According to PBEsol (partly with r2SCAN force constants) + T-matrix and Boltzmann transport, Mg on Si's site in 4H-SiC (P63mc) (4H polytype, quasi-cubic (k) Si site, charge -2, no free-carrier scattering, 1e20 defects/cm³, averaged over directions) (remark: the same calculation in r2SCAN missed its lab check on dopants that give free carriers; the defect's scattering is probably a little low) has a lattice thermal conductivity at 200 K of 542 W/(m K), a lattice thermal conductivity at 400 K of 198 W/(m K) and a lattice thermal conductivity at 600 K of 125 W/(m K).